r2SCAN gives an In atom (bonded to 6 O; 3.98 Å from the defect) at two interstitial H from a split H2 (charge 0; as one H on metal and a hydroxyl; the metals nearest to either H are Zn at 1.8 Å, In at 2.0 Å, Zn at 2.5 Å, In at 2.6 Å and In at 2.6 Å) in indium zinc oxide (amorphous, 2 In per 1 Zn) (remark: not checked against measurements; a learned potential made the glass; with the core hole its sign may differ) an initial-state In 1s core-level binding energy shift relative to the In average in the defect-free film of -0.46 eV and an In 1s binding energy shift in the initial-state approximation, relative to the same atom without the defect of -0.05 eV.
r2SCAN predicts that an In atom (bonded to 6 O; 3.33 Å from the defect) at an O vacancy with one H 2.5 Å away (charge -1; as H on metal; the missing O was bonded to 3 In and 1 Ga; the metals nearest to the vacant site are Ga at 1.6 Å, In at 2.1 Å, In at 2.2 Å, In at 2.4 Å and In at 3.6 Å) in amorphous oxide with a metal composition of In:Ga:Zn = 10:1:1 (remark: not checked against measurements; a learned potential made the glass; the structure isn't a minimum in HSE06; metals trap two of the electrons, and in HSE06 such forms are almost never as stable as charge +1; without the cell's charged background, about 0.2 eV higher per unit of positive charge; with the core hole its sign may differ) has an initial-state In 1s core-level binding energy shift relative to the In average in the defect-free film of 0.24 eV and an In 1s binding energy shift in the initial-state approximation, relative to the same atom without the defect of 0.04 eV.
r2SCAN predicts that an In atom (bonded to 6 O; 2.76 Å from the defect) at an O vacancy holding two H (charge +2; as one H on metal and a hydroxyl; the missing O was bonded to 2 In and 1 Zn; nearest metals Zn at 1.8 Å, In at 2.2 Å, In at 2.5 Å, In at 3.4 Å and In at 3.4 Å) in amorphous In-Zn oxide (In:Zn = 5:1) (remark: not checked against measurements; a learned potential made the glass; without the cell's charged background, about 0.2 eV higher per unit of positive charge; with the core hole its sign may differ) has an initial-state In 1s core-level binding energy shift relative to the In average in the defect-free film of -0.50 eV and an In 1s binding energy shift in the initial-state approximation, relative to the same atom without the defect of 0.17 eV.
r2SCAN predicts that an In atom (bonded to 6 O; 3.81 Å from the defect) at two interstitial H from a split H2 (charge 0; as one H on metal and a hydroxyl; the metals nearest to either H are In at 1.8 Å, In at 2.6 Å, In at 2.6 Å, In at 2.6 Å and In at 2.7 Å) in amorphous In-Ga-Zn oxide (In:Ga:Zn = 4:1:1) (remark: not checked against measurements; a learned potential made the glass; with the core hole its sign may differ) has an initial-state In 1s core-level binding energy shift relative to the In average in the defect-free film of -0.84 eV and an In 1s binding energy shift in the initial-state approximation, relative to the same atom without the defect of -0.23 eV.